DFT results

zinc-blende GaAs (space group F-43m), O on As's site next to Te on As's site, charge +1, spin 1/2, about C1 symmetry, nucleus: As with 4 Ga at 2.44 to 2.46 Å, 2.46 Å from the atom with the most spin | DD-PBE0 on HSE06 geometries (remark: this charge is never the stable one; the isotropic part lacks core polarization) | ⁷⁵As isotropic hyperfine coupling constant a_iso 70.1 MHz | axial component T of the As-75 hyperfine tensor (A∥ = a_iso + 2T) 13.6 MHz